Formula & Symmetry & Functional & Result \\
\hline
C3Na2O4Ti5 & R-3m & DFT-r2SCAN & phonon-limited resistivity at 300 K along the best direction 15.23 μΩ cm; ratio of the highest to the lowest resistivity by direction 287.18; phonon-limited resistivity at 77 K by Ziman's formula in r2SCAN 1.08 μΩ cm; rise of the phonon-limited resistivity with temperature at 300 K in r2SCAN 0.486 % per K; Drude lifetime of the electrons at 300 K in r2SCAN 14.5 fs; plasma energy in r2SCAN 3.85 eV \\
LaSi2Th & Cmcm & DFT-PBEsol & phonon-limited resistivity at 300 K along the best direction 31.11 μΩ cm; ratio of the highest to the lowest resistivity by direction 1.63; phonon-limited resistivity at 77 K by Ziman's formula 5.84 μΩ cm; rise of the phonon-limited resistivity with temperature at 300 K 0.37 % per K; Drude lifetime of the electrons at 300 K 15.4 fs; plasma energy in PBEsol 2.94 eV \\
LiCu & R-3m & DFT-PBEsol & phonon-limited resistivity at 300 K along the best direction 5.21 μΩ cm; ratio of the highest to the lowest resistivity by direction 2.14; resistivity at 300 K of a square wire 8 nm wide 10.6 μΩ cm \\
AlB4Ti3 & P-6m2 & DFT-PBEsol & phonon-limited resistivity at 300 K along the best direction 12.03 μΩ cm; ratio of the highest to the lowest resistivity by direction 2.77; resistivity at 300 K of a square wire 8 nm wide 24.1 μΩ cm \\